First-principles data

crystal & symmetry & system & method & result \\
\hline
ZrTi2FeNi2 & P21/m & +2% biaxial strain in the (001) plane & GGA-PBEsol & longest Fe–X distance (X = first-shell neighbor) 3.055 Å; strain perpendicular to the (001) plane -2.120 % \\
Fe4Co3Pt & Cmmm & -1% uniaxial strain along [010] & GGA-PBEsol & longest Fe–X distance (X = first-shell neighbor) 2.929 Å; average lateral strain 0.365 % \\
ScFeRh & No. 74 & - & GGA-PBE & longest Fe–X distance (X = first-shell neighbor) 2.541 Å \\
MoFeNi2 & Pmmm & - & GGA-PBEsol & longest Fe–X distance (X = first-shell neighbor) 2.543 Å \\
Y3Sc3FeSb2 & Amm2 & +2% uniaxial strain along [010] & r²SCAN & longest Fe–X distance (X = first-shell neighbor) 2.895 Å; average lateral strain -0.510 % \\
MnFe$_{4}$Co$_{3}$ & No. 35 & +1.5% (001) biaxial strain & GGA-PBE & longest Fe–X distance (X = first-shell neighbor) 2.495 Å; strain perpendicular to the (001) plane -1.072 % \\
FeCoAs$_{2}$ & No. 31 & -1.2% (001) biaxial strain & GGA-PBEsol & longest Fe–X distance (X = first-shell neighbor) 2.900 Å; strain perpendicular to the (001) plane 1.118 % \\
iron metagermanate & No. 15 & -1.5% (001) biaxial strain & GGA-PBE & longest Fe–X distance (X = first-shell neighbor) 2.202 Å \\
Fe3Co2Ni7 & Pmm2 & +3.6% biaxial strain in the (001) plane & GGA-PBEsol & longest Fe–X distance (X = first-shell neighbor) 2.553 Å; strain perpendicular to the (001) plane -4.225 % \\
FeCoB$_{2}$ & No. 11 & -1.2% (010) biaxial strain & GGA-PBEsol & longest Fe–X distance (X = first-shell neighbor) 2.108 Å; strain perpendicular to the (010) plane 1.319 % \\
Fe$_{5}$CoB$_{6}$ & No. 38 & +3.6% (100) biaxial strain & GGA-PBE & longest Fe–X distance (X = first-shell neighbor) 2.225 Å; strain perpendicular to the (100) plane -3.119 % \\
iron digermanide & No. 69 & P = 10 GPa & GGA-PBEsol & longest Fe–X distance (X = first-shell neighbor) 2.469 Å; volumetric strain -5.580 % \\